{"compound": "isolated system of one neutral lithium atom and one neutral tungsten atom", "system": "lowest electronic state found, classical scattering, repulsive part of the potential, vs. center-of-mass energy", "method": "scalar-relativistic ωB97M-V", "remark": "not checked against measurements", "cross section for momentum transfer at an energy of 100 eV [Å²]": 2.10, "cross section for momentum transfer at an energy of 300 eV [Å²]": 1.14, "cross section for momentum transfer at an energy of 1000 eV [Å²]": 0.516, "cross section for momentum transfer at an energy of 3000 eV [Å²]": 0.218}
{"compound": "gas-phase dissociative electron attachment e⁻ + GaF3(SMe2) → GaF3⁻ + Me2S", "method": "ωB97M-V//ωB97X-D3(BJ)", "remark": "not checked against measurements", "thermochemical threshold E_th(0 K) [eV]": -0.53}
{"compound": "hydroxylated (001) face of monoclinic-phase HfO₂ with bridge-bonded OH at an areal density of 7.6 nm⁻²", "system": "gain peak (mostly the O-H stretch of hydrogen-bonded OH bonded to two Hf; the higher in wavenumber of 2 such) in the infrared difference spectrum (after less before, reacting groups only, field normal to the surface, 20 cm-1 line width) of the step O-H* + SiMe3(NMe2) → O-SiMe3* + HNMe2, 1.1 nm² surface cell", "method": "r²SCAN+rVV10", "remark": "not checked against measurements; the product may have lower forms", "increase in I_IR per cell, reported as one line of the same peak amplitude [km/mol]": 1.7}
{"compound": "RuOF3 adsorbed on Ru(0001)", "method": "r²SCAN+rVV10//rev-vdW-DF2", "remark": "the same calculation in rev-vdW-DF2 missed its lab check on binding energies", "harmonic ΔG_ads at 200 °C, 10 Pa [eV]": -3.64, "harmonic ΔG_ads at 300 °C, 10 Pa [eV]": -3.34, "harmonic ΔG_ads at 400 °C, 10 Pa [eV]": -3.05}
{"compound": "wurtzite GaN with Lu on 8.33% of the cation sites", "system": "stress-free, one quasi-random Ga44Lu4N48 cell, uniform polarization reversal through the layered hexagonal structure", "method": "DFT-r2SCAN", "remark": "not checked against measurements", "ferroelectric switching barrier [meV per formula unit]": 422.9, "ΔE(reversed − initial), same dopant site occupancy [meV per formula unit]": 0.1, "spontaneous polarisation along c, taken as half the switched charge [μC cm⁻²]": 128.2}
{"compound": "ZrO₂ in space group Pca2₁ (No. 29)", "system": "coherent (nucleation-free) switching with polar-spacer role reversal, (001) film, +3% biaxial strain", "method": "DFT (LDA)", "remark": "the same calculation in r2SCAN+rVV10 missed its lab check; real films switch at far lower fields", "intrinsic E_c from the steepest slope of the path (forward) [MV/cm]": 35.9, "backward intrinsic coercive field (maximum-slope estimate from the switching path) [MV/cm]": 32.5}
{"compound": "monoclinic Ga₂O₃", "system": "hydrogen replacing oxygen (H_O), O site with CN = 3 (two neighbors are tetrahedral Ga), charge state +1, carrier scattering omitted, defect density 1E20/cm3, direction-averaged", "method": "PBEsol (partly with r²SCAN force constants) + T-matrix and Boltzmann transport", "remark": "the same calculation in r2SCAN missed its lab check on dopants that give free carriers; the defect's scattering is probably a little low", "lattice thermal conductivity at 300 K with a boundary scattering length of 20 nm [W/m·K]": 5.31, "lattice thermal conductivity at 300 K with a boundary scattering length of 100 nm [W/m·K]": 8.47, "lattice thermal conductivity at 300 K with a boundary scattering length of 1000 nm [W/m·K]": 12.8}
{"compound": "clean TiN(100)", "system": "reaction MoCl5 → MoCl4* + Cl* at a full inhibitor layer of acetylacetone (enol) (bound by Hacac → C5H7O2* + ½ H2; 3.4 per nm²), 10 Pa gas pressure, 1.78 nm² cell", "method": "transition-state theory on rev-vdW-DF2//r²SCAN+rVV10", "remark": "not checked against measurements; a product has no bond to the surface, and might desorb; each molecule is taken to wait as the bound ion; the adsorbed precursor is ionized, so this holds only at about one per cell; the product can fall back, so it assumes a further step that takes 1 s; with estimated vibrations", "log10(net TOF / s⁻¹) at 250 °C, without competing reactions": -6.0, "log10(net TOF / s⁻¹) at 400 °C, without competing reactions": -5.3, "log10(net TOF / s⁻¹) at 550 °C, without competing reactions": -6.6}
{"compound": "zinc-blende Al₀.₆₇Sc₀.₃₃N co-doped with 2.08% Be on the cation sublattice and 2.08% O on the anion sublattice", "system": "zero stress, one Al₃₁Sc₁₆BeN₄₇O special quasirandom structure (SQS)", "method": "DFT-PBEsol", "remark": "not checked against measurements", "energy referenced to the wurtzite polymorph [meV per formula unit]": 101.1}
{"compound": "zincblende GaSb", "space_group": "F4̄3m", "system": "molybdenum interstitial (Moᵢ)", "method": "r²SCAN+rVV10", "Bader charge on Mo for defect charge state q = +1 [e]": 0.40, "Bader charge on Mo for defect charge state q = 0 [e]": 0.28}
{"compound": "tetragonal (P42/nmc) ZrO2 with Ge on 12.5% of the cation sites, with the dopants filling adjacent cation planes in turn, normal to the polar phase's c axis", "system": "stress-free, Zr28Ge4O64 cell", "method": "DFT-HSE06", "remark": "not checked against measurements; the tetragonal cell is distorted, and is tetragonal only on average", "smallest pseudocubic lattice constant [Å]": 5.036, "median of the three pseudocubic lattice parameters [Å]": 5.051, "largest pseudocubic lattice parameter [Å]": 5.228}
{"compound": "a-SiO₂ with an OH site density of 4.1 sites/nm²", "system": "MoCl5 adsorbed on a full inhibitor layer of (tert-butyl)(dimethylamino)dimethylsilane (bound by SiMe2(tBu)(NMe2) + H* → SiC6H15* + C2H7N; 2.1 per nm²), surface cell area 1.45 nm²", "method": "r²SCAN+rVV10", "remark": "not checked against measurements; one patch of a glass that a learned potential made; the slab has a lower form", "energy change on adsorption of the intact molecule (negative if bound) [eV]": -0.71}
{"compound": "diamond cubic Si", "space_group": "Fd3̄m", "system": "boron-vacancy complex (Vac_Si–B_Si), charge 0, spin 1/2, about Cs symmetry, nucleus: Si with 3 Si at 2.37 to 2.47 Å, 3.7 Å from the atom with the most spin, mean of 2 alike", "method": "DFT-HSE06", "remark": "the isotropic part lacks core polarization", "²⁹Si Fermi contact term [MHz]": -46.1, "b(²⁹Si) (A∥ = a + 2b) [MHz]": -3.00}
{"compound": "Hacac adsorbed on Si-terminated PtSi(011) (axes b < a < c)", "system": "Hacac: acetylacetone (enol)", "method": "optB88-vdW//rev-vdW-DF2", "remark": "the same calculation in rev-vdW-DF2 missed its lab check on binding energies", "harmonic ΔG_ads at 200 °C, 10 Pa [eV]": -0.60, "harmonic ΔG_ads at 300 °C, 10 Pa [eV]": -0.31, "harmonic ΔG_ads at 400 °C, 10 Pa [eV]": -0.02}
{"compound": "gaseous SnCl4(NMe3)⁺", "system": "doublet, in loosely held pieces, cation of: tetrachloro(trimethylamine)tin", "method": "ωB97X-D3(BJ)", "ZPE [eV]": 3.419}
{"compound": "the reaction CH2N* → CH2* + N* on Cu(111)", "method": "rev-vdW-DF2", "remark": "this method missed its lab check", "activation energy (E_a) relative to the adsorbed reactant state [eV]": 2.31}